Computed values

Within PBE, intermetallic VCo (space group P4/mmm) is found to have an atomic volume of 11.7 Å³/atom.

iron(III) selenide (space group Cc) was studied in r2SCAN, where its atomic volume equals 24.4 Å³/atom.

Within r2SCAN0, K2TlScF6 (potassium thallium scandium fluoride) (space group F-43m) is found to have an enthalpy of formation of -3.38 eV/atom.

Within r2SCAN linear response, cubic double perovskite Sr2CrOsO6 (transition: Curie) is found to have a Weiss temperature from linear-response exchange parameters of -954 K and a spin-wave bandwidth (linear response) of 178 meV.